Simulation summary

Crystal, Case, Method, Remark, Result
gas-phase reaction SiMe3(NiPr2) → SiHMe3 + iPrN=CMe2, -, ωB97M-V//PBE0-D3(BJ), not checked against measurements, reaction enthalpy at 298 K 115.9 kJ/mol; Gibbs energy of reaction at 298 K and 1 bar 59 kJ/mol; Gibbs energy of reaction at 500 K and 1 bar 20 kJ/mol; Gibbs energy of reaction at 700 K and 1 bar -18 kJ/mol
amorphous GaZnO_x (Ga/Zn = 5/1), "Ga atom (bonded to 4 O; 3.60 Å from the defect) at an O vacancy holding one H (charge -1; as H on metal; the missing O was bonded to 2 Ga and 1 Zn; nearest metals Ga at 1.2 Å, Ga at 1.8 Å, Zn at 2.5 Å, Ga at 3.3 Å and Ga at 3.3 Å)", LAK on r²SCAN geometries, "such values missed their lab check; a learned potential made the glass; metals trap two of the electrons, and in HSE06 such forms are almost never as stable as charge +1", quadrupole coupling C_Q of ⁷¹Ga -14.4 MHz